DFT results

Q: What does MS2 give for ZrNb<sub>2</sub>RuSi<sub>4</sub> [Pm] (remark: doubtful: it includes the strain energy of another functional's geometry)?
A: The heat of formation is -0.48 eV per atom.

Task: estimate the r²SCAN result for InAgO [P-42m].
Answer: heat of formation -0.30 eV per atom

Q: What does BLYP give for Y3Sc3FeSb2 [Amm2] (remark: doubtful: it includes the strain energy of another functional's geometry)?
A: The heat of formation is -0.57 eV per atom.

Task: estimate the LDA result for Lu<sub>2</sub>Pd<sub>2</sub>Pb [P4/mbm] (remark: doubtful: it includes the strain energy of another functional's geometry).
Answer: heat of formation -0.82 eV per atom

Task: estimate the optB86b-vdW result for CuSnS<sub>2</sub> [P4mm] (remark: doubtful: it includes the strain energy of another functional's geometry).
Answer: heat of formation -0.30 eV per atom

Task: estimate the MACE-MPA-0 (machine-learned potential) result for PdPt [Fd-3m].
Answer: heat of formation -0.04 eV per atom

Task: estimate the GGA-PBE result for Ca<sub>4</sub>Bi<sub>2</sub>PN [Amm2].
Answer: heat of formation -0.76 eV per atom

Task: estimate the PBE+D3(BJ) result for WVS2Se2 [P-6m2].
Answer: heat of formation -0.76 eV per atom

Q: What does MACE-MPA-0 (machine-learned potential) give for Ti<sub>4</sub>FeIr<sub>2</sub>Ni [R-3m]?
A: The heat of formation is -0.65 eV per atom.

Task: estimate the LDA result for Ba2YBiO6 [P4/mmm] (remark: doubtful: it includes the strain energy of another functional's geometry).
Answer: heat of formation -2.78 eV per atom

Task: estimate the GGA-PBE result for rock-salt gallium phosphide [Fm-3m].
Answer: heat of formation -0.02 eV per atom
In the lab, GaP (cubic, F-43m) shows a formation enthalpy of -102.5 kJ/mol (298 K).

Task: estimate the MACE-MPA-0 (machine-learned potential) result for TiNiTe<sub>4</sub> [P2/m].
Answer: heat of formation -0.40 eV per atom

Q: What does GGA-PBE give for Hf2TiSe6 [P-3m1] (remark: doubtful: it includes the strain energy of another functional's geometry)?
A: The heat of formation is -1.23 eV per atom.

Q: What does vdW-DF give for ZnSn5O6 [Cm] (remark: doubtful: it includes the strain energy of another functional's geometry)?
A: The heat of formation is -1.27 eV per atom.

Task: estimate the GGA-PBEsol result for wurtz-stannite AgCd<sub>2</sub>GaS<sub>4</sub>.
Answer: heat of formation -0.57 eV per atom

Q: What does GGA-PBEsol give for Ga2ScAlO6 [R3] (R3 order with 88% unlike pairs)?
A: The heat of formation is -2.62 eV per atom.

Q: What does vdW-DF-cx give for In<sub>3</sub>GaP<sub>4</sub> [Cm] (remark: doubtful: it includes the strain energy of another functional's geometry)?
A: The heat of formation is -0.20 eV per atom.

Q: What does GGA-PBE give for Rh<sub>5</sub>CoNiB<sub>3</sub> [Cm]?
A: The heat of formation is -0.24 eV per atom.

Q: What does GGA-PBE give for Pb<sub>2</sub>SnTiO<sub>6</sub> [Amm2]?
A: The heat of formation is -1.86 eV per atom.

Q: What does GGA-PBEsol give for ScRh6C2Se2 [Pm]?
A: The heat of formation is -0.14 eV per atom.

Q: What does PBE+U give for Cr<sub>6</sub>ReO<sub>12</sub> [R-3]?
A: The heat of formation is -2.16 eV per atom.

Q: What does GGA-PBE give for Ge2Ga2O5 [P-3m1] (remark: doubtful: it includes the strain energy of another functional's geometry)?
A: The heat of formation is -1.15 eV per atom.

Task: estimate the GGA-PBE result for MnNiAgAl [P4mm].
Answer: heat of formation -0.10 eV per atom

Task: estimate the r²SCAN result for a sheet of NiCl2.
Answer: heat of formation -1.08 eV per atom